An O atom (neighbours Ga at 1.86 Å (which has 4 O), Ga at 1.89 Å (4 O), Ga at 1.98 Å (3 O); 3.29 Å from the defect) at an O vacancy (charge 0; the missing O was bonded to 2 In, 1 Ga and 1 Zn; nearest metals In at 1.7 Å, Ga at 1.8 Å, In at 2.7 Å, Zn at 2.7 Å and Ga at 3.6 Å) in amorphous In-Ga-Zn oxide (In:Ga:Zn = 3:1:2) (1 eV broadening, energy scale calibrated to ZnO's measured peak) was studied in LAK with a full core hole on r2SCAN geometries (remark: such values missed their lab check; a learned potential made the glass), where its photon energy at which the O K-edge absorption cross section first reaches 0.25 Mb equals 532.32 eV, its O K-edge XAS centroid (528–548 eV) equals 538.48 eV, its E_peak (O K-edge XAS, peak 1 of 3) equals 535.3 eV, its energy of the 2nd of 3 maxima in the oxygen K-edge X-ray absorption spectrum equals 539.1 eV and its O K-edge absorption peak energy (3rd of 3 peaks) equals 546.2 eV. Within PBEsol on HSE06 geometries, the Sr(Hf)–N(O) complex in monoclinic hafnia (space group P21/c) (charge +2, spin 1/2, on the O site with 3 Hf at a mean 2.08 Å, about C1 symmetry, nucleus: Sr with 7 O at 2.27 to 3.03 Å and 1 N at 2.99 Å, part of the defect, 2.99 Å from the atom with the most spin) is found to have a nuclear quadrupole coupling constant of ⁸⁷Sr of 130 MHz and a Voronoi atomic spin population ρ of 0.001 electrons.